Computed values

1. Cr3MnPt12 [P4/mmm]: r²SCAN log moment slope with log volume 0.62, hydrostatic bulk modulus 234 GPa
2. K3BiAs6Se12 [P-3]: r2SCAN+rVV10 hole mass (in the ab plane) 2.5 m_e, hole mass (along c) 0.65 m_e